Computed values

crystal & space group & case & method & remark & highest Γ-point phonon frequency [cm⁻¹] \\
\hline
BaAsF & Cmcm & - & GGA-PBEsol & without LO-TO splitting & 245 \\
Sc2TaMn & Imm2 & - & GGA-PBEsol & without LO-TO splitting & 273 \\
MgMoMn$_2$B$_4$ & #47 & - & GGA-PBEsol & without LO-TO splitting & 864 \\
Fr2KInCl6 & Fm-3m & - & GGA-PBEsol & without LO-TO splitting & 286 \\
InGeP & #8 & - & GGA-PBEsol & without LO-TO splitting & 283 \\
ordered HgS$_{0.5}$Te$_{0.5}$ & #160 & - & PET-OMAD-S (machine-learned potential) & without LO-TO splitting & 238 \\
C12H12CrO6 & R3 & - & r²SCAN+D3(BJ) & without LO-TO splitting & 3347 \\
LaYIn$_2$O$_6$ & #123 & - & MACE-MPA-0 (machine-learned potential) & without LO-TO splitting & 736 \\
TiNb$_2$AlC$_2$ & #194 & - & PET-OMAD-S (machine-learned potential) & without LO-TO splitting & 640 \\
C$_8$H$_6$Se$_2$ & #14 & - & rVV10 & without LO-TO splitting & 3153 \\
TaMnRh$_6$ & #123 & - & MACE-MPA-0 (machine-learned potential) & without LO-TO splitting & 230 \\
V6Pt7 & R-3m & - & GGA-PBEsol & without LO-TO splitting & 325 \\
AuScO2 & R-3m & - & PBEsol+U & without LO-TO splitting & 662 \\
Ru$_2$CoPtNi$_2$ & #99 & - & GGA-PBEsol & without LO-TO splitting & 270 \\
C$_{22}$H$_{18}$N$_2$O$_2$S$_4$ & #14 & - & rVV10 & without LO-TO splitting & 3108 \\
BaPbF$_6$ & #148 & - & PET-MAD-S 1.6+D3(BJ) (machine-learned potential) & without LO-TO splitting & 517 \\
RhB & #194 & - & MACE-MPA-0 (machine-learned potential) & without LO-TO splitting & 421 \\
CaCrRh$_2$ & #123 & - & GGA-PBEsol & without LO-TO splitting & 272 \\
Rh$_2$B$_3$ & #194 & - & GGA-PBEsol & without LO-TO splitting & 647 \\
TaMo$_7$ & #71 & - & EAM (force field) & without LO-TO splitting & 277 \\
body-centered tetragonal NbO$_2$ & #88 & +2.4% shear deformation between [001] and [110] & r²SCAN & without LO-TO splitting & 778 \\
GdSc$_2$ZnN & #123 & - & PBEsol+U+D3(BJ) & without LO-TO splitting & 486 \\
Cr$_4$AgZnO$_8$ & #216 & - & GGA-PBEsol & without LO-TO splitting & 684 \\
Ir$_4$Rh$_2$NiAl$_7$ & #12 & - & GGA-PBEsol & without LO-TO splitting & 384 \\